Formula, Symmetry, Method, Lattice constant a [Å], Lattice constant c [Å], experiment
δ-molybdenum mononitride, P63mc, optB86b-vdW, 5.719, 5.652, "a = 5.725, c = 5.608 Å (hexagonal, superstructure cell with doubled axes)"